First-principles data

We ran DD-RSH-CAM on AlN (R3m) (remark: doubtful: the k-mesh, or the interpolation on it, may be too coarse) and found that its calculated bandgap is 6.27 eV. Experiment gives AlN (wurtzite, P63mc) a band gap of 6.2 eV (300 K, direct).

We ran PBEsol on CaSn₂Se₃ (calcium tin selenide) (Immm, orthorhombic) and found that its calculated bandgap is 0.36 eV.